Ba₂AlH₇ in C2/c, electron transport
functional: HSE06+SOC
Seebeck coefficient at 900 K (doping 1e+18 per cm³): -729 μV/K
Seebeck coefficient at 900 K (doping 1e+19 per cm³): -531 μV/K
Seebeck coefficient at 900 K (doping 1e+20 per cm³): -333 μV/K
Seebeck coefficient at 900 K (doping 1e+21 per cm³): -142 μV/K

LaTeCl in P4/nmm, electron transport
functional: r2SCAN+SOC
remark: The undoped crystal's own electrons and holes change the coefficient by 10 μV/K or more up to 10¹⁸ per cm³ at 900 K, and the second set's often at heavier doping and lower temperature too. Those values hang on the gap, and on giving electrons and holes the same relaxation time. r2SCAN usually makes a gap too narrow. HSE06 gives these bands a gap of 0.89 eV
Seebeck coefficient at 900 K (doping 1e+18 per cm³): -317 μV/K
Seebeck coefficient at 900 K (doping 1e+19 per cm³): -337 μV/K
Seebeck coefficient at 900 K (doping 1e+20 per cm³): -159 μV/K

Cu₂ZnSnTeSe₃ in Cm, electron transport
functional: r2SCAN+SOC
remark: The undoped crystal's own electrons and holes change the coefficient by 10 μV/K or more up to 10¹⁹ per cm³ at 300 K, up to 10¹⁹ at 600 K and up to 10²⁰ at 900 K, and the second set's often at heavier doping and lower temperature too. Those values hang on the overlap, and on giving electrons and holes the same relaxation time. r2SCAN can close a real gap. HSE06 gives these bands a gap of 0.48 eV
Seebeck coefficient at 900 K (doping 1e+18 per cm³): -40 μV/K
Seebeck coefficient at 900 K (doping 1e+19 per cm³): -53 μV/K
Seebeck coefficient at 900 K (doping 1e+20 per cm³): -117 μV/K

BiAsTe₃ in P2₁/m, electron transport
functional: r2SCAN+SOC
remark: The undoped crystal's own electrons and holes change the coefficient by 10 μV/K or more up to 10¹⁸ per cm³ at 300 K, up to 10¹⁹ at 600 K and up to 10²⁰ at 900 K, and the second set's often at heavier doping and lower temperature too. Those values hang on the gap, and on giving electrons and holes the same relaxation time. r2SCAN usually makes a gap too narrow. HSE06 gives these bands a gap of 0.40 eV
Seebeck coefficient at 900 K (doping 1e+18 per cm³): -67 μV/K
Seebeck coefficient at 900 K (doping 1e+19 per cm³): -87 μV/K
Seebeck coefficient at 900 K (doping 1e+20 per cm³): -173 μV/K
Seebeck coefficient at 900 K (doping 1e+21 per cm³): -65 μV/K

Cd2P3Cl in C2/c, electrons
functional: HSE06+SOC
Seebeck coefficient at 900 K (doping 1e+18 per cm³): -575 μV/K
Seebeck coefficient at 900 K (doping 1e+19 per cm³): -378 μV/K
Seebeck coefficient at 900 K (doping 1e+20 per cm³): -191 μV/K
Seebeck coefficient at 900 K (doping 1e+21 per cm³): -53 μV/K

CaGaN in P4/nmm, electron transport
functional: HSE06+SOC
Seebeck coefficient at 900 K (doping 1e+18 per cm³): -12 μV/K
Seebeck coefficient at 900 K (doping 1e+19 per cm³): -12 μV/K
Seebeck coefficient at 900 K (doping 1e+20 per cm³): -12 μV/K
Seebeck coefficient at 900 K (doping 1e+21 per cm³): -10 μV/K

SrPd₃O₄ in Pm-3n, holes
functional: r2SCAN+SOC
remark: The undoped crystal's own electrons and holes change the coefficient by 10 μV/K or more up to 10²⁰ per cm³ at 300 K, up to 10²¹ at 600 K and up to 10²¹ at 900 K, and the second set's often at heavier doping and lower temperature too. Those values, of which some even have their sign reversed, hang on the overlap, and on giving electrons and holes the same relaxation time. r2SCAN can close a real gap
Seebeck coefficient at 900 K (doping 1e+18 per cm³): 23 μV/K
Seebeck coefficient at 900 K (doping 1e+19 per cm³): 24 μV/K
Seebeck coefficient at 900 K (doping 1e+20 per cm³): 31 μV/K
Seebeck coefficient at 900 K (doping 1e+21 per cm³): 81 μV/K

CsBO₂ in R-3c, holes
functional: HSE06+SOC
remark: The holes are so heavy that they may hop rather than move in bands, which the calculation assumes
Seebeck coefficient at 900 K (doping 1e+18 per cm³): 789 μV/K
Seebeck coefficient at 900 K (doping 1e+19 per cm³): 590 μV/K
Seebeck coefficient at 900 K (doping 1e+20 per cm³): 391 μV/K
Seebeck coefficient at 900 K (doping 1e+21 per cm³): 185 μV/K

Y4MgSe7 in Cm, holes
functional: HSE06+SOC
Seebeck coefficient at 900 K (doping 1e+18 per cm³): 594 μV/K
Seebeck coefficient at 900 K (doping 1e+19 per cm³): 398 μV/K
Seebeck coefficient at 900 K (doping 1e+20 per cm³): 210 μV/K
Seebeck coefficient at 900 K (doping 1e+21 per cm³): 72 μV/K

As2Te5 in C2/m, holes
functional: r2SCAN+SOC
remark: The undoped crystal's own electrons and holes change the coefficient by 10 μV/K or more up to 10²⁰ per cm³ at 300 K, up to 10²⁰ at 600 K and up to 10²¹ at 900 K, and the second set's often at heavier doping and lower temperature too. Those values, of which some even have their sign reversed, hang on the overlap, and on giving electrons and holes the same relaxation time. r2SCAN can close a real gap. HSE06 gives these bands no gap
Seebeck coefficient at 900 K (doping 1e+18 per cm³): -27 μV/K
Seebeck coefficient at 900 K (doping 1e+19 per cm³): -22 μV/K
Seebeck coefficient at 900 K (doping 1e+20 per cm³): 18 μV/K
Seebeck coefficient at 900 K (doping 1e+21 per cm³): 84 μV/K

HgCd₃Te₄ in I-42m, holes
functional: r2SCAN+SOC
remark: The undoped crystal's own electrons and holes change the coefficient by 10 μV/K or more up to 10¹⁸ per cm³ at 600 K and up to 10¹⁹ at 900 K, and the second set's often at heavier doping and lower temperature too. Those values hang on the gap, and on giving electrons and holes the same relaxation time. r2SCAN usually makes a gap too narrow. HSE06 gives these bands a gap of 0.87 eV
Seebeck coefficient at 900 K (doping 1e+18 per cm³): 34 μV/K
Seebeck coefficient at 900 K (doping 1e+19 per cm³): 396 μV/K
Seebeck coefficient at 900 K (doping 1e+20 per cm³): 226 μV/K
Seebeck coefficient at 900 K (doping 1e+21 per cm³): 89 μV/K

thenardite (Na₂SO₄) in Fddd, holes
functional: HSE06+SOC
remark: The holes are so heavy that they may hop rather than move in bands, which the calculation assumes
Seebeck coefficient at 900 K (doping 1e+18 per cm³): 844 μV/K
Seebeck coefficient at 900 K (doping 1e+19 per cm³): 646 μV/K
Seebeck coefficient at 900 K (doping 1e+20 per cm³): 447 μV/K
Seebeck coefficient at 900 K (doping 1e+21 per cm³): 248 μV/K

Ca₆HfS₈ in Fm-3m, holes
functional: r2SCAN+SOC
Seebeck coefficient at 900 K (doping 1e+18 per cm³): 740 μV/K
Seebeck coefficient at 900 K (doping 1e+19 per cm³): 542 μV/K
Seebeck coefficient at 900 K (doping 1e+20 per cm³): 346 μV/K
Seebeck coefficient at 900 K (doping 1e+21 per cm³): 163 μV/K

LuNbO₄ in C2/m, electron transport
functional: r2SCAN+SOC
Seebeck coefficient at 900 K (doping 1e+18 per cm³): -683 μV/K
Seebeck coefficient at 900 K (doping 1e+19 per cm³): -485 μV/K
Seebeck coefficient at 900 K (doping 1e+20 per cm³): -289 μV/K
Seebeck coefficient at 900 K (doping 1e+21 per cm³): -110 μV/K

ZrCu₂P₂ in P-3m1, electron transport
functional: HSE06+SOC
Seebeck coefficient at 900 K (doping 1e+18 per cm³): -4 μV/K
Seebeck coefficient at 900 K (doping 1e+19 per cm³): -4 μV/K
Seebeck coefficient at 900 K (doping 1e+20 per cm³): -5 μV/K
Seebeck coefficient at 900 K (doping 1e+21 per cm³): -14 μV/K

La₃CuSnS₇ in P6₃, holes
functional: r2SCAN+SOC
Seebeck coefficient at 900 K (doping 1e+18 per cm³): 734 μV/K
Seebeck coefficient at 900 K (doping 1e+19 per cm³): 535 μV/K
Seebeck coefficient at 900 K (doping 1e+20 per cm³): 337 μV/K
Seebeck coefficient at 900 K (doping 1e+21 per cm³): 142 μV/K